The reaction SiCl2(g) + H* → SiHCl2* (insertion in a surface bond) at a surface Si atom at a step's edge on H-covered Si(001)-2×1 with unrebonded SB steps (4.73 nm² cell) was studied in RPBE//r2SCAN+rVV10 (remark: not checked against measurements), where its binding energy before reaction (negative if bound) equals 0.19 eV and its product energy referenced to the separated reactants equals -0.69 eV.
Within HSE06-D3(BJ)//r2SCAN+rVV10 with a ωB97M-V cluster correction, the etch step (*O)SiF3 + HF(g) → *OH + SiF4(g) (HF breaking the last Si-O back bond; once the site has reacted with 1 HF) on amorphous SiO2 with 4.1 F per nm² (at the Si that starts bonded to F at 1.56, F at 1.57, F at 1.57 and O at 1.61 Å, whose 1.61 Å bond breaks, 1.45 nm² cell) (remark: not checked against measurements; one patch of a glass that a learned potential made; one site of one small amorphous model; the surface is metastable, as it has a lower form) is found to have a binding energy of the reactant to the surface (negative if bound) of -0.23 eV, a reaction energy from separated reactants to separated products of -0.25 eV, a reaction energy before product desorption (relative to isolated reactants) of -0.44 eV and a desorption energy E_des of the volatile product of 0.19 eV.